Computed values

crystal  functional  height of B relative to the top atomic plane of the clean surface [Å]  shift of B from its lattice site [Å]  r(B–nearest Mo) [Å]  B Bader charge [e]  maximum atomic displacement d_max in the host [Å]
B substituting for one Mo atom at a depth of 3.0 Å in Mo(100)  rev-vdW-DF2  -3.72  0.69  2.36  -0.68  0.08